Calculations on an O vacancy with added N near the interface of amorphous SiO2 on amorphous InGaZnO4 (2.2 Å into the amorphous InGaZnO4 from interface 1) with r²SCAN (remark: one site in one model; the glass itself may hold the carrier; a nearby site is lower; a lower state of another sort isn't counted; includes a wider rearrangement of the stack; an unsure charge correction; the same calculation in HSE06 missed its lab check) yield a transition level above valence band of amorphous InGaZnO4 (+4/+2) of 0.66 eV.